Calculated properties

r²SCAN + spin-orbit coupling predicts that C9H5N3S (P-1) has a valence-band spin splitting of 0.00 meV, a valence-band spin-splitting coefficient α of 0.00 eV Å, a SOC-induced conduction-band spin splitting of 0.00 meV and a SOC-induced spin-splitting parameter α (conduction band) of 0.00 eV Å.
r²SCAN + spin-orbit coupling gives Na2LiAs (P6_3/mmc) a valence-band spin splitting of 0.00 meV, a valence-band spin-splitting coefficient α of 0.00 eV Å, a SOC-induced conduction-band spin splitting of 0.00 meV and a SOC-induced spin-splitting parameter α (conduction band) of 0.00 eV Å.
r²SCAN + spin-orbit coupling gives KAgBaCl4 (P2_1/m) a valence-band spin splitting of 0.00 meV, a valence-band spin-splitting coefficient α of 0.00 eV Å, a SOC-induced conduction-band spin splitting of 0.00 meV and a SOC-induced spin-splitting parameter α (conduction band) of 0.00 eV Å.
r²SCAN + spin-orbit coupling gives HgHF3 (P2_1/c) a valence-band spin splitting of 0.00 meV, a valence-band spin-splitting coefficient α of 0.00 eV Å, a SOC-induced conduction-band spin splitting of 0.00 meV and a SOC-induced spin-splitting parameter α (conduction band) of 0.00 eV Å.
r²SCAN + spin-orbit coupling predicts that C3H7NO5 (P2_1/c) has a valence-band spin splitting of 0.00 meV, a valence-band spin-splitting coefficient α of 0.00 eV Å, a SOC-induced conduction-band spin splitting of 0.00 meV and a SOC-induced spin-splitting parameter α (conduction band) of 0.00 eV Å.
r²SCAN + spin-orbit coupling gives C13H11NO3S (P-1) a valence-band spin splitting of 0.00 meV, a valence-band spin-splitting coefficient α of 0.00 eV Å, a SOC-induced conduction-band spin splitting of 0.00 meV and a SOC-induced spin-splitting parameter α (conduction band) of 0.00 eV Å.
r²SCAN + spin-orbit coupling gives C18H18Br2N2 (P2_1/c) a valence-band spin splitting of 0.00 meV, a valence-band spin-splitting coefficient α of 0.00 eV Å, a SOC-induced conduction-band spin splitting of 0.00 meV and a SOC-induced spin-splitting parameter α (conduction band) of 0.00 eV Å.
r²SCAN + spin-orbit coupling predicts that C6H4N2S4 (P21/c) has a valence-band spin splitting of 0.00 meV, a valence-band spin-splitting coefficient α of 0.00 eV Å, a SOC-induced conduction-band spin splitting of 0.00 meV and a SOC-induced spin-splitting parameter α (conduction band) of 0.00 eV Å.
r²SCAN + spin-orbit coupling gives Na2(NH3)3BC3N3 (Cmc2_1) a valence-band spin splitting of 0.00 meV and a SOC-induced conduction-band spin splitting of 0.00 meV.
r²SCAN + spin-orbit coupling predicts that C4H5N3O4S (P2_1/c) has a valence-band spin splitting of 0.00 meV, a valence-band spin-splitting coefficient α of 0.00 eV Å, a SOC-induced conduction-band spin splitting of 0.00 meV and a SOC-induced spin-splitting parameter α (conduction band) of 0.00 eV Å.
r²SCAN + spin-orbit coupling gives Na3Sc2SbS6 (C2/m) a valence-band spin splitting of 0.00 meV, a valence-band spin-splitting coefficient α of 0.00 eV Å, a SOC-induced conduction-band spin splitting of 0.00 meV and a SOC-induced spin-splitting parameter α (conduction band) of 0.00 eV Å.
r²SCAN + spin-orbit coupling predicts that Ba2CuAsO (P2_1/m) has a valence-band spin splitting of 0.00 meV, a valence-band spin-splitting coefficient α of 0.00 eV Å, a SOC-induced conduction-band spin splitting of 0.00 meV and a SOC-induced spin-splitting parameter α (conduction band) of 0.00 eV Å.